{"formula": "beta-Si3N4", "case": "oxygen–silicon defect pair (ON–SiN), 0 charge state, on the nitrogen site with 3 silicon neighbors between 1.73 and 1.74 Å", "xc": "r2SCAN", "remark": "such values missed their lab check", "initial-state ΔE_B(N 1s) w.r.t. perfect crystal (one atom at r = 3.8 Å from defect center, higher-valued of 2 site types at this r) [eV]": 0.05, "ΔE_B(N 1s) w.r.t. perfect bulk (initial-state approx., 1 atom, 3.9 Å from defect center) [eV]": 0.31, "ΔE_B(N 1s) w.r.t. perfect bulk (initial-state approx., 1 atom, 4.1 Å from defect center) [eV]": 0.19, "ΔE_B(N 1s) w.r.t. perfect bulk (initial-state approx., 1 atom, 4.6 Å from defect center) [eV]": 0.10}
{"formula": "h-BN", "sg": "P63/mmc", "case": "vacancy of B, at the measured lattice, charge -3", "xc": "r2SCAN", "remark": "such values missed their lab check", "ΔE_B(N 1s) w.r.t. perfect bulk (initial-state approx., 1 atom, 1.8 Å from defect center) [eV]": -3.64, "N 1s ΔBE (initial state, defective minus perfect crystal, 2-atom average at 1.9 Å from the defect center) [eV]": -3.83, "initial-state ΔE_B(N 1s), defective minus perfect crystal, for a single atom 2.8 Å from the defect centre (lower signed value of 2 site types there) [eV]": -3.69, "initial-state N 1s core-level binding energy shift relative to the pristine crystal, averaged over 2 atoms at 2.8 Å from the defect center (higher value of 2 inequivalent site types at that distance) [eV]": -2.18, "ΔE_B(N 1s) w.r.t. perfect bulk (initial-state approx., 1 atom, 2.9 Å from defect center) [eV]": -2.65, "initial-state ΔE_B(N 1s) w.r.t. perfect crystal (avg. of 2 atoms at r = 3.9 Å from defect center, lower-valued of 2 site types at this r) [eV]": -2.85}
{"formula": "sinoite (Si2N2O)", "case": "fluorine–phosphorus defect pair (FO–PSi), net charge -2 e", "xc": "r2SCAN", "remark": "such values missed their lab check", "initial-state ΔE_B(N 1s), defective minus perfect crystal, for a single atom 1.7 Å from the defect centre (lower signed value of 2 site types there) [eV]": -1.90, "initial-state ΔE_B(N 1s) w.r.t. perfect crystal (one atom at r = 1.7 Å from defect center, higher-valued of 2 site types at this r) [eV]": -1.56, "ΔE_B(N 1s) w.r.t. perfect bulk (initial-state approx., 1 atom, 2.2 Å from defect center) [eV]": -3.74, "ΔE_B(N 1s) w.r.t. perfect bulk (initial-state approx., 1 atom, 3.4 Å from defect center) [eV]": -1.57, "initial-state ΔE_B(N 1s), defective minus perfect crystal, for a single atom 3.9 Å from the defect centre (lower signed value of 2 site types there) [eV]": -1.62, "initial-state ΔE_B(N 1s) w.r.t. perfect crystal (one atom at r = 3.9 Å from defect center, higher-valued of 2 site types at this r) [eV]": -0.80}
{"formula": "wurtzite GaN", "sg": "P63mc", "case": "Ge on Ga's site next to interstitial N, charge 0", "xc": "r2SCAN", "remark": "such values missed their lab check", "ΔE_B(N 1s) w.r.t. perfect bulk (initial-state approx., 1 atom, 0.8 Å from defect center) [eV]": -0.41, "ΔE_B(N 1s) w.r.t. perfect bulk (initial-state approx., 1 atom, 1.4 Å from defect center) [eV]": -0.81, "N 1s ΔBE (initial state, defective minus perfect crystal, 2-atom average at 2.5 Å from the defect center) [eV]": 0.56, "ΔE_B(N 1s) w.r.t. perfect bulk (initial-state approx., 1 atom, 2.8 Å from defect center) [eV]": 0.35, "ΔE_B(N 1s) w.r.t. perfect bulk (initial-state approx., 1 atom, 3.2 Å from defect center) [eV]": -0.13, "ΔE_B(N 1s) w.r.t. perfect bulk (initial-state approx., 1 atom, 3.3 Å from defect center) [eV]": -0.12}
{"formula": "w-AlN", "case": "phosphorus at the aluminum position (PAl), net charge -2 e", "xc": "r2SCAN", "remark": "such values missed their lab check", "N 1s ΔBE (initial state, defective minus perfect crystal, 2-atom average at 1.8 Å from the defect center) [eV]": -0.40, "ΔE_B(N 1s) w.r.t. perfect bulk (initial-state approx., 1 atom, 2.6 Å from defect center) [eV]": -2.16, "ΔE_B(N 1s) w.r.t. perfect bulk (initial-state approx., 1 atom, 2.9 Å from defect center) [eV]": -2.62, "initial-state ΔE_B(N 1s), defective minus perfect crystal, for a single atom 3.2 Å from the defect centre (lower signed value of 2 site types there) [eV]": -0.94, "initial-state N 1s core-level binding energy shift relative to the pristine crystal, averaged over 2 atoms at 3.2 Å from the defect center (higher value of 2 inequivalent site types at that distance) [eV]": -0.81, "N 1s ΔBE (initial state, defective minus perfect crystal, 2-atom average at 4.7 Å from the defect center) [eV]": -1.21}